{"formula": "Cs4V2O7", "sg": "C2/m", "xc": "DFT (r2SCAN)", "energy above hull (E_hull) [meV atom⁻¹]": 0.0, "cohesive energy Ec [eV atom⁻¹]": 4.93, "mass per unit volume [g/cm³]": 4.36}
{"formula": "yttrium gallium selenide Y3GaSe2", "sg": "Immm, no. 71", "xc": "DFT (r2SCAN)", "elastic tensor component C44 [GPa]": 38.2, "elastic tensor component C55 [GPa]": 75.6, "elastic tensor component C66 [GPa]": 33.6}
{"formula": "potassium silver titanium sulfide KAg3TiS4", "sg": "P-43m, no. 215", "xc": "r²SCAN+rVV10", "3p orbital population per K atom (occupied states)": 6.0, "mean energy of the filled potassium 3p states measured from the valence band edge [eV]": -13.66, "4d orbital population per Ag atom (occupied states)": 9.8, "mean energy of the filled silver 4d states measured from the valence band edge [eV]": -3.55, "3d orbital population per Ti atom (occupied states)": 2.8, "mean energy of the filled titanium 3d states measured from the valence band edge [eV]": -2.84}
{"formula": "zinc tantalum sulfide ZnTa4S8", "sg": "F-43m, no. 216", "xc": "DFT (r2SCAN)", "n-type DOS effective mass [mₑ]": 1.8, "effective density of states at the conduction band edge at 300 K [cm⁻³]": 5.8e+19, "CB1–CB2 separation [eV]": 0.63, "hole effective mass mp* [mₑ]": 2.2, "hole DOS mass mdh [mₑ]": 9.8, "effective valence band density of states (300 K) [cm⁻³]": 7.7e+20}
{"formula": "Y2Ru2In", "sg": "P4/mbm", "xc": "DFT (r2SCAN)", "4d orbital population per Y atom (occupied states)": 1.9, "mean energy of the filled yttrium 4d states measured from the Fermi level [eV]": -2.24, "4d orbital population per Ru atom (occupied states)": 7.5, "mean energy of the filled ruthenium 4d states measured from the Fermi level [eV]": -2.01, "5s orbital population per In atom (occupied states)": 1.1, "mean energy of the filled indium 5s states measured from the Fermi level [eV]": -6.28}
{"formula": "scandium tantalum gallium carbide Sc4Ta2Ga3C3", "sg": "C2/c, no. 15", "xc": "DFT (r2SCAN)", "3d orbital population per Sc atom (occupied states)": 1.8, "mean energy of the filled scandium 3d states measured from the Fermi level [eV]": -2.24, "5d orbital population per Ta atom (occupied states)": 3.8, "4s orbital population per Ga atom (occupied states)": 1.2, "mean energy of the filled gallium 4s states measured from the Fermi level [eV]": -6.01, "4p orbital population per Ga atom (occupied states)": 2.3}
{"formula": "strontium palladium indium arsenide Sr2Pd3InAs4", "sg": "P-4m2, no. 115", "xc": "DFT (r2SCAN)", "C_abs/V of a small sphere in water (400–700 nm) [μm²/μm³]": 20, "C_abs/V of a small sphere in water (700–1350 nm) [μm²/μm³]": 8.9}
{"formula": "barium indium oxide Ba4InO", "sg": "I4_1/a, no. 88", "xc": "DFT (r2SCAN)", "2p orbital population per O atom (occupied states)": 5.3, "mean energy of the filled oxygen 2p states measured from the Fermi level [eV]": -3.96}
{"formula": "La3Tl2Sn5", "sg": "Cmmm", "xc": "DFT (r2SCAN)", "V/N [A^3/atom]": 29.2}
{"formula": "Ni-Rh-Sn compound NiRhSn2", "sg": "P-3m1, no. 164", "xc": "DFT (r2SCAN)", "C_abs/V of a small sphere in water (400–700 nm) [μm²/μm³]": 20, "C_abs/V of a small sphere in water (700–1350 nm) [μm²/μm³]": 5.8}
{"formula": "ordered W0.25Mo0.75SeS", "sg": "P3m1, no. 156", "xc": "r²SCAN+rVV10", "effective hole mass parallel to the ab plane [mₑ]": 0.68, "hole effective mass along the c axis [mₑ]": 4.2}
{"formula": "cesium rubidium calcium fluoride Cs2RbCa2F7", "sg": "I4/mmm, no. 139", "xc": "DFT (r2SCAN)", "formation energy from the elements [eV atom⁻¹]": -3.59}
{"formula": "yttrium nickel fluoride Y2NiF8", "sg": "C2/m, no. 12", "xc": "r²SCAN+U", "splitting between the top valence band and the next same-spin band [eV]": 0.00}
{"formula": "Ca3SnTe4", "sg": "Cmmm", "xc": "r²SCAN+rVV10", "energy spacing of the two uppermost valence bands [eV]": 0.55}
{"formula": "Y-Ag-In compound YAgIn2", "sg": "P4/mmm, no. 123", "xc": "DFT (r2SCAN)", "PDOS(EF) of yttrium 4d orbitals per eV per atom of Y": 1.12, "PDOS(EF) of silver 4d orbitals per eV per atom of Ag": 0.11, "PDOS(EF) of indium 5s orbitals per eV per atom of In": 0.042, "PDOS(EF) of indium 5p orbitals per eV per atom of In": 0.43}
{"formula": "calcium copper silicide Ca3Cu4Si4", "sg": "Immm, no. 71", "xc": "DFT (r2SCAN)", "formation energy from the elements [eV atom⁻¹]": -0.43}
{"formula": "C18H15Br2NO2", "sg": "Pc, no. 7", "xc": "r²SCAN+rVV10", "mean net atomic charge of C from Bader analysis [e]": 0.14, "mean net atomic charge of H from Bader analysis [e]": 0.09, "mean net atomic charge of O from Bader analysis [e]": -1.20, "mean net atomic charge of N from Bader analysis [e]": -1.34, "mean net atomic charge of Br from Bader analysis [e]": -0.09}
{"formula": "Sm3InN", "sg": "Pm-3m", "xc": "DFT (r2SCAN)", "unscreened free-carrier plasma energy ħω_p [eV]": 3.24, "energy of the lowest plasmon mode [eV]": 0.69, "interband transition threshold [eV]": 0.91, "width Δ(ħω) of the transparency band above the plasmon [eV]": 0.22, "solar energy absorption of an opaque layer [%]": 50, "daylight transmittance of a 10 nm film [%]": 22}
{"formula": "hafnium zirconium manganese telluride Hf3Zr3MnTe2", "sg": "P-62m, no. 189", "xc": "DFT (r2SCAN)", "5d orbital population per Hf atom (occupied states)": 3.2, "mean energy of the filled hafnium 5d states measured from the Fermi level [eV]": -2.19, "4d orbital population per Zr atom (occupied states)": 3.2, "mean energy of the filled zirconium 4d states measured from the Fermi level [eV]": -1.84, "3d orbital population per Mn atom (occupied states)": 5.8, "mean energy of the filled manganese 3d states measured from the Fermi level [eV]": -2.38}
{"formula": "Y-Cu-Zn-In compound YCuZnIn", "sg": "F-43m, no. 216", "xc": "DFT (r2SCAN)", "V/N [A^3/atom]": 18.7}
{"formula": "half-Heusler LiInSn", "sg": "F-43m, no. 216", "xc": "DFT (r2SCAN)", "solar energy absorption of an opaque layer [%]": 47, "daylight transmittance of a 10 nm film [%]": 20, "average interband contribution to Im(ε) in the 800–2500 nm range": 20}
{"formula": "Ba-Ag-In-Sn compound BaAg2InSn", "sg": "Imm2, no. 44", "case": "119Sn Mössbauer resonance", "xc": "DFT (r2SCAN)", "δ(Sn) relative to CaSnO3 or SnO2 [mm/s]": 1.98, "ΔEQ(Sn) [mm/s]": -0.52, "Vzz(Sn) [×10²¹ V/m²]": 6.00, "tin electric field gradient (EFG) asymmetry parameter": 0.49}
{"formula": "Sc-Rh compound Sc4Rh3", "sg": "R-3m, no. 166", "xc": "DFT (r2SCAN)", "absorptive part of the interband relative permittivity at 3 eV": 9.6, "absorptive part of the interband relative permittivity at 5 eV": 10}
{"formula": "La-Ag-Ga compound LaAg8Ga4", "sg": "I4/mmm, no. 139", "xc": "DFT (r2SCAN)", "4s orbital population per Ga atom (occupied states)": 1.2, "mean energy of the filled gallium 4s states measured from the Fermi level [eV]": -6.94, "4p orbital population per Ga atom (occupied states)": 2.6, "mean energy of the filled gallium 4p states measured from the Fermi level [eV]": -3.49}